Computed values

* La2Te (I4/mmm), (001) facet, La termination above Te: r2SCAN+rVV10 E_vac − E_F 2.26 eV
* 2H-AlN, Ca–Hf defect pair (CaAl–HfAl): HSE06 (remark: shallow levels aren't counted) max. stable charge state 2 e, lowest stable net charge -1 e